DFT results

aluminum nitride (space group P6_3mc), wurtzite, uniaxial compression along [0001], all other stress components relaxed
functional: DFT-r2SCAN
minimum Al–N distance at maximum stress among atoms that are neighbors in the unstrained crystal: 1.87 Å
longest Al-N distance at maximum stress among pairs that are neighbours in the undeformed lattice: 1.88 Å